Calculated properties

Q: What does vdW-DF give for FePtO3 [Cmmm]?
A: The maximum local spin moment is 3.741 μB.

Task: estimate the MS-B86bl result for Pt4Cu(100) surface [I4/m] (9.1-Å-thick slab).
Answer: N(E) within ~0.2 eV of EF 1.481 states/eV per atom

Q: What does DFT-LDA give for a neutral yttrium-site vacancy in YGaGe [P3m1] (24 atoms/cell)?
A: The N(E) within ~0.4 eV of EF is 0.295 states/eV per atom.

Q: What does r2SCAN+D3(BJ) give for CaAlSiN3 [P2_1]?
A: The V/N is 12 Å³ per atom.

Q: What does SevenNet-0 (machine-learned potential) give for neutral interstitial oxygen in Ag3PSe4 [P-43n] (supercell size: 32 atoms, reference: pure elements)?
A: The defect formation energy is 0.8 eV.

Task: estimate the rev-vdW-DF2 result for WVMo2Se8 [Cm].
Answer: N(E) within ~0.4 eV of EF 0.380 states/eV per atom and alloy formation enthalpy from the Cm parent compounds WV3Se8 and WMo3Se8 6.228 meV/atom

Q: What does r2SCAN meta-GGA give for FePt4Zn(101) surface [P4/mmm] (10.6-Å-thick slab)?
A: The work function is 4.8 eV.

Q: What does DFT (PBEsol) give for RhBiS2 [R-3m]?
A: The formation energy from the elements is -0.4 eV per atom.

Task: estimate the DFT-LDA result for iodine on the tellurium site (site 3 of 4) in NbMo2Se2Te4 [P3m1] (1/16 substitution) (remark: doubtful: the cells may differ in a second way, such as a distortion that only some of them made, so their differences needn't come from the stated change).
Answer: N(E) within ~0.4 eV of EF 0.415 states/eV per atom

Q: What does DFT (PBEsol) give for La3Cu [P4/mmm]?
A: The formation energy from the elements is 0.0 eV per atom.

Q: What does r2SCAN+SOC give for a neutral platinum-site vacancy in VRuCoPt [Pmmm] (supercell size: 32 atoms, reference: pure elements) (remark: doubtful: it includes the strain energy of another functional's geometry)?
A: The defect formation energy is 3.5 eV.

Task: estimate the r2SCAN+rVV10 result for HfTiSe2Te2 [Cm] (remark: doubtful: it includes the strain energy of another functional's geometry).
Answer: formation energy from the elements -1.2 eV per atom

Task: estimate the MS-PBEl result for the neutral scandium self-interstitial in CaSc2In9 [P4/mmm] (24 atoms/cell).
Answer: N(E) within ~0.4 eV of EF 0.471 states/eV per atom

Q: What does vdW-DF-cx give for full-Heusler TiMn2Ge(110) surface (8.2-Å-thick slab) (remark: doubtful: it includes the strain energy of another functional's geometry)?
A: The surface energy per unit area is 2.5 J m⁻².

Q: What does HSE06 hybrid DFT give for AgSnCl3(0001) surface [R-3] (12.0-Å-thick slab)?
A: The E_vac − E_VBM is 7.4 eV.

Task: estimate the SCAN result for tellurium on the selenium site (site 2 of 5) in Zr2Sn2S3Se5 [P3m1] (1/20 substitution).
Answer: computed largest energy gap near the Fermi level 0.297 eV and computed gap between the highest occupied and lowest unoccupied levels 0.297 eV

Q: What does sX-LDA give for NaNdSe2 [R-3m]?
A: The computed band gap is 2.4 eV.

Q: What does HSE06 hybrid DFT give for SrCaPd2CuGe3 [P1]?
A: The V/N is 21 Å³ per atom.

Task: estimate the r2SCAN meta-GGA result for the neutral indium self-interstitial in InGa6P3Sb4 [Cm] (42 atoms/cell).
Answer: computed gap between the highest occupied and lowest unoccupied levels 0.000 eV

Q: What does HSE12s+SOC give for Pt3CuAl2 [P4/mmm]?
A: The computed band gap is 0.0 eV.

Task: estimate the HSEsol result for bismuth on the molybdenum site in gamma-MoC [P-6m2] (1/18 substitution).
Answer: N(E) within ~0.4 eV of EF 0.184 states/eV per atom

Task: estimate the SevenNet-l3i5 (machine-learned potential) result for Co6HfZr2Si6 [I4/mmm].
Answer: C44 66.49 GPa and isotropic Poisson ratio (VRH) 0.353

Q: What does r2SCAN meta-GGA give for NiCu3(001) surface [Pmmn] (17.2-Å-thick slab)?
A: The mean nearest-neighbor separation is 2.471 angstrom, the extent of the slab's atomic coordinates along the surface normal is 15.60 angstrom and the minimum interatomic distance is 2.426 angstrom.

Task: estimate the DFT (PBEsol) result for Fe7Co [I4/mmm].
Answer: V/N 11 Å³ per atom

Task: estimate the r2SCAN+SOC result for SrInClBr2(010) surface [P2_1/m] (7.1-Å-thick slab).
Answer: E_vac − E_VBM 5.6 eV

Q: What does PET-MAD-S 1.6 (machine-learned potential) give for hafnium on the titanium site (site 1 of 2) in NbTi3O8 [C2/m] (1/12 substitution)?
A: The ΔE_sub is -1.0 eV.

Q: What does r2SCAN meta-GGA give for Ir2Co5(001) surface [C2/m] (16.8-Å-thick slab)?
A: The spin polarization near EF is -62.76 % and the maximum local spin moment is 2.222 μB.

Task: estimate the r2SCAN meta-GGA result for a two-dimensional structure of Mn2CoO6.
Answer: EA 7.6 eV

Q: What does rVV10 give for a neutral Se-on-S antisite (site 3 of 3) in TiPt4S3Se7 [P3m1] (45-atom cell, from the pure elements)?
A: The defect formation energy is 0.1 eV.

Task: estimate the r2SCAN+D3(BJ) result for Cu2ZnAl2 [P2/c].
Answer: N(E) within ~0.4 eV of EF 0.221 states/eV per atom

Task: estimate the r2SCAN meta-GGA result for niobium on the zirconium site (14-fold site) in Zr3Sb4 [I4/mmm] (1/15 substitution).
Answer: N(E) within ~0.4 eV of EF 0.505 states/eV per atom

Task: estimate the vdW-DF-cx result for lead on the titanium site in Ti2GaN [P6_3/mmc] (1/16 substitution).
Answer: N(E) within ~0.4 eV of EF 0.462 states/eV per atom